formula	case	method	remark	BE(Ga 2p3/2) relative to E_vac of the surface prior to adsorption (single-line experimental calibration) [eV]
GaN(0001), with OH on three in four of the top Ga atoms and H2O on the rest	surface Ga atom (bonded to 3 N, and to Cl of the adsorbate; 1.9 Å below the adsorbate-free surface's top heavy atom) beside reacted SiMe3Cl (split into C3H10OSi (with OH from the slab, with no bond to the surface) and Cl (on Ga)), coverage 0.95 per nm²	r2SCAN ΔSCF on r2SCAN+rVV10 geometries	its lab check passed, but had no case like this; the slab has an unscreened polarization field; the surface is metastable, as it has a lower form; the slab's own field lowers the top's lines by roughly 0.2 eV against the substrate's; its calibration, in a metal, may not carry over; other products may be lower	1122.35
bare, unpassivated (110) In₀.₅Ga₀.₅As	surface Ga atom (bonded to 3 As, and to P of the adsorbate; 0.6 Å below the adsorbate-free surface's top heavy atom) beside intact adsorbed PH3, coverage 0.69 per nm²	HSE06 ΔSCF on r2SCAN+rVV10 geometries	its lab check passed, but had no case like this; the alloy is an ordered stand-in; its calibration, in a metal, may not carry over	1121.88
β-phase Ga₂O₃ (010) facet with a hydroxyl layer of 5.8 terminally bound and 5.8 bridge-bonded OH per nm²	surface Ga atom (bonded to 5 O, and to Cl of the adsorbate; 1.8 Å below the adsorbate-free surface's top heavy atom) beside reacted SiMe3Cl (split into C3H9Si (on O) and Cl (on Ga)), coverage 0.73 per nm²	PBEsol ΔSCF on r2SCAN+rVV10 geometries	its lab check passed, but had no case like this; its calibration, in a metal, may not carry over; other products may be lower	1122.27
bare, unpassivated (110) GaAs	surface Ga atom (bonded to 3 As, and to F of the adsorbate; 0.3 Å below the adsorbate-free surface's top heavy atom; one of 4 alike) beside reacted SF6 (split into F3S (with no bond to the surface) and 3 × F (on Ga)), coverage 0.74 per nm²	PBEsol ΔSCF on r2SCAN+rVV10 geometries	its lab check passed, but had no case like this; its calibration, in a metal, may not carry over; other products may be lower	1122.00